[MnF(H2O)5]⁺ + F⁻ ⇌ [MnF2(H2O)4] + H2O in water
functional: r2SCAN-D4/SMD//B3LYP-D4 with 12 explicit outer waters
remark: the same calculation in ωB97M-V/SMD missed its lab check; the method's mean absolute error on like measurements is 1.9 log units
log10 of the binding constant at 25 °C: 1.1

solution-phase equilibrium H3SiO4⁻ + [Pb(H2O)6]²⁺ ⇌ [Pb(H3SiO4)(H2O)3]⁺ + 3 H2O (solvent: water), ligand, in any protonation state: silicate
functional: r2SCAN-D4/SMD//B3LYP-D4 with no outer waters
remark: the same calculation in ωB97M-V/SMD missed its lab check; the method's mean absolute error on like measurements is 8.8 log units
log10 of the binding constant at 25 °C: 12.4

displacement of H2O from [Ti(H2O)6]³⁺ by NH3 to form [Ti(NH3)(H2O)5]³⁺ in aqueous solution
functional: ωB97M-V/SMD//B3LYP-D4 with no outer waters
remark: this method missed its lab check; the method's mean absolute error on like measurements is 8.1 log units
log10 of the binding constant at 25 °C: 4.4
standard Gibbs energy of reaction at 25 °C: -25.0 kJ/mol

reaction [Cu(H2O)4]⁺ + CO3²⁻ ⇌ [Cu(CO3)(H2O)2]⁻ + 2 H2O in aqueous solution, ligand, in any protonation state: carbonate
functional: PBE0-D3(BJ)/SMD//B3LYP-D4 with no outer waters
remark: the same calculation in ωB97M-V/SMD missed its lab check; the method's mean absolute error on like measurements is 8.8 log units
log10 of the binding constant at 25 °C: 13.5

formation of the neutral complex [Cd(C2H6O7P2)(H2O)4] from [Cd(H2O)7]²⁺ and C2H6O7P2²⁻ with release of 3 H2O in aqueous solution, ligand, in any protonation state: 1-hydroxyethane-1,1-diphosphonate
functional: ωB97M-V/C-PCM//B3LYP-D4 with no outer waters
remark: the same calculation in ωB97M-V/SMD missed its lab check
log10 of the binding constant at 25 °C: 21.9

complex-formation step [Fe(CN)(H2O)5]⁺ + CN⁻ → [Fe(CN)2(H2O)4] + H2O in aqueous medium, ligand, in any protonation state: cyanide
functional: r2SCAN-D4/SMD//B3LYP-D4 with 12 explicit outer waters
remark: the same calculation in ωB97M-V/SMD missed its lab check; the method's mean absolute error on like measurements is 1.9 log units
log10 of the binding constant at 25 °C: 6.3

aqueous equilibrium [Zr(H2O)8]⁴⁺ + Cl⁻ ⇌ [ZrCl(H2O)7]³⁺ + H2O
functional: ωB97M-V/SMD//B3LYP-D4 with no outer waters
remark: this method missed its lab check; the method's mean absolute error on like measurements is 8.1 log units
log10 of the binding constant at 25 °C: 7.5
standard Gibbs energy of reaction at 25 °C: -42.6 kJ/mol

the aqueous equilibrium [CdCl2(H2O)4] + Cl⁻ ⇌ [CdCl3(H2O)3]⁻ + H2O
functional: r2SCAN-D4/SMD//B3LYP-D4 with no outer waters
remark: the same calculation in ωB97M-V/SMD missed its lab check; the method's mean absolute error on like measurements is 8.8 log units
log10 of the binding constant at 25 °C: 6.5

the aqueous equilibrium [Co(H2O)6]²⁺ + C2F3O2⁻ ⇌ [Co(C2F3O2)(H2O)5]⁺ + H2O, ligand, in any protonation state: trifluoroacetate
functional: PBE0-D3(BJ)/SMD//B3LYP-D4 with 12 explicit outer waters
remark: the same calculation in ωB97M-V/SMD missed its lab check; the method's mean absolute error on like measurements is 2.2 log units
log10 of the binding constant at 25 °C: 1.8

the aqueous equilibrium [Ga(H2O)6]³⁺ + C4H4O5²⁻ ⇌ [Ga(C4H4O5)(H2O)3]⁺ + 3 H2O, ligand, in any protonation state: L-malate
functional: LC-ωPBE-D3(BJ)/SMD//B3LYP-D4 with no outer waters
remark: the same calculation in ωB97M-V/SMD missed its lab check; the method's mean absolute error on like measurements is 8.8 log units
log10 of the binding constant at 25 °C: 25.2

solution equilibrium [Al(H2O)6]^3+ + C5H7O2^- <=> [Al(C5H7O2)(H2O)4]^2+ + 2 H2O with water as the solvent, ligand, in any protonation state: acetylacetonate
functional: ωB97M-V/C-PCM//B3LYP-D4 with no outer waters
remark: the same calculation in ωB97M-V/SMD missed its lab check
log10 of the binding constant at 25 °C: 33.3

ligand exchange reaction [Ga(H2O)6]³⁺ + NO2⁻ → [Ga(NO2)(H2O)5]²⁺ + H2O in water, ligand, in any protonation state: nitrite
functional: PBE0-D3(BJ)/SMD//B3LYP-D4 with no outer waters
remark: the same calculation in ωB97M-V/SMD missed its lab check; the method's mean absolute error on like measurements is 8.8 log units
log10 of the binding constant at 25 °C: 7.1

aqueous equilibrium [Fe(H2O)6]³⁺ + C6H5O7³⁻ ⇌ [Fe(C6H5O7)(H2O)3] + 3 H2O, ligand, in any protonation state: citrate
functional: r2SCAN-D4/SMD//B3LYP-D4 with no outer waters
remark: the same calculation in ωB97M-V/SMD missed its lab check; the method's mean absolute error on like measurements is 8.8 log units
log10 of the binding constant at 25 °C: 42.7

aqueous complexation of [Pb(H2O)6]²⁺ by C6H5O7³⁻ yielding [Pb(C6H5O7)(H2O)2]⁻ plus 4 H2O, ligand, in any protonation state: citrate
functional: PBE0-D3(BJ)/SMD//B3LYP-D4 with 12 explicit outer waters
remark: the same calculation in ωB97M-V/SMD missed its lab check; the method's mean absolute error on like measurements is 2.2 log units
log10 of the binding constant at 25 °C: 11.5

solution-phase equilibrium C6H5O3⁻ + [Ni(H2O)6]²⁺ ⇌ [Ni(C6H5O3)(H2O)4]⁺ + 2 H2O (solvent: water), ligand, in any protonation state: maltolate
functional: LC-ωPBE-D3(BJ)/SMD//B3LYP-D4 with no outer waters
remark: the same calculation in ωB97M-V/SMD missed its lab check; the method's mean absolute error on like measurements is 8.8 log units
log10 of the binding constant at 25 °C: 16.8

formation of the neutral complex [Ba(C3H2O4)(H2O)6] from [Ba(H2O)9]²⁺ and C3H2O4²⁻ with release of 3 H2O in aqueous solution, ligand, in any protonation state: malonate
functional: ωB97M-V/SMD//B3LYP-D4 with 12 explicit outer waters
remark: this method missed its lab check; the method's mean absolute error on like measurements is 1.8 log units
log10 of the binding constant at 25 °C: 0.9
standard Gibbs energy of reaction at 25 °C: -5.4 kJ/mol